Calculated properties

With r²SCAN, we obtain for an iron-on-dysprosium substitution in cubic dysprosium sesquioxide (Ia-3, no. 206) (site 8a, first coordination shell 6 × O, average site–O distance 2.28 Å) a Bader charge of the Fe atom (defect charge +2) of 1.97 e, a Bader charge of the Fe atom (defect charge +1) of 1.91 e, a Bader charge of the Fe atom (defect charge 0) of 1.85 e, a Bader charge of the Fe atom (defect charge -1) of 1.40 e and a Bader charge of the Fe atom (defect charge -2) of 0.81 e.

Calculations on Fe on Al's site in rhombohedral LaAlO3 (R-3c) with r²SCAN yield a Bader charge of the Fe atom (defect charge +2) of 1.98 e, a Bader charge of the Fe atom (defect charge 0) of 1.86 e and a Bader charge of the Fe atom (defect charge -1) of 1.44 e.